[DFT (r2SCAN)] Hf2PN (space group P63/mmc): mean Bader effective charge QB of Hf = 1.83 e, mean Bader effective charge QB of P = -1.67 e, mean Bader effective charge QB of N = -1.99 e
[DFT (r2SCAN)] Ir2GeSi (space group P21/m): mean Bader effective charge QB of Ir = -1.00 e, mean Bader effective charge QB of Ge = 0.56 e, mean Bader effective charge QB of Si = 1.45 e
[DFT (r2SCAN)] NbRh4Ga3 (space group Pmma, orthorhombic): mean Bader effective charge QB of Nb = 1.43 e, mean Bader effective charge QB of Rh = -0.74 e, mean Bader effective charge QB of Ga = 0.51 e
[r²SCAN+U] Zn2FeIrO6 (space group P21/c): mean Bader effective charge QB of Zn = 1.37 e, mean Bader effective charge QB of Fe = 1.94 e, mean Bader effective charge QB of Ir = 2.04 e, mean Bader effective charge QB of O = -1.12 e
[DFT (r2SCAN)] SrAg3In3 (space group Pmmn, orthorhombic): mean Bader effective charge QB of Sr = 1.42 e, mean Bader effective charge QB of Ag = -0.56 e, mean Bader effective charge QB of In = 0.09 e
[DFT (r2SCAN)] Ba2(CN2)F2 (space group P-3m1, trigonal): mean Bader effective charge QB of Ba = 1.66 e, mean Bader effective charge QB of C = 1.66 e, mean Bader effective charge QB of N = -1.63 e, mean Bader effective charge QB of F = -0.86 e
[r²SCAN+rVV10] Sr3MgO (space group Pm-3m, cubic): mean Bader effective charge QB of Sr = 1.18 e, mean Bader effective charge QB of Mg = -1.97 e, mean Bader effective charge QB of O = -1.58 e
[DFT (r2SCAN)] ScCuAl (space group Imma, orthorhombic): mean Bader effective charge QB of Sc = 1.45 e, mean Bader effective charge QB of Cu = -1.51 e, mean Bader effective charge QB of Al = 0.07 e
[DFT (r2SCAN)] EuPd (space group Cmcm): mean Bader effective charge QB of Eu = 1.23 e, mean Bader effective charge QB of Pd = -1.23 e
[r²SCAN+rVV10] o'-P2O5 (space group Pnma): mean Bader effective charge QB of P = 3.89 e, mean Bader effective charge QB of O = -1.55 e
[r²SCAN+rVV10] CuAsCl (space group R-3m, rhombohedral): mean Bader effective charge QB of Cu = 0.59 e, mean Bader effective charge QB of As = 0.00 e, mean Bader effective charge QB of Cl = -0.60 e
[DFT (r2SCAN)] YAg(CO3)2 (space group C2/c): mean Bader effective charge QB of Ag = 0.72 e, mean Bader effective charge QB of Y = 2.36 e, mean Bader effective charge QB of C = 2.38 e, mean Bader effective charge QB of O = -1.31 e